formula; space group; system; theory; mean distance to the nearest neighbour [Å]; distance between the film's outermost nuclei [Å]; shortest distance between two atoms [Å]
Heusler Cu2InLu(110) surface; -; thickness t = 7.0 Å; DFT (PBE); 2.793; 4.704; 2.787
CdGa4As4Se; R3m; (11-20) surface, 4.1 Å film; DFT (PBE); 2.439; 2.647; 2.418